Compound; Case; Method; Remark; Initial-state O 1s core-level binding energy shift relative to the O average in the defect-free film [eV]; Change in the atom's initial-state O 1s binding energy on introducing the defect [eV]
InGaZnO₄ in the amorphous state; "O atom (bonded to 3 In and 1 Ga; 2.67 Å from the defect) at an O vacancy (charge 0; the missing O was bonded to 3 In and 1 Ga; nearest metals In at 1.8 Å, In at 2.0 Å, In at 2.2 Å, Ga at 2.4 Å and Ga at 3.3 Å)"; r2SCAN; "not checked against measurements; a learned potential made the glass; with the core hole its sign may differ"; 0.58; 0.21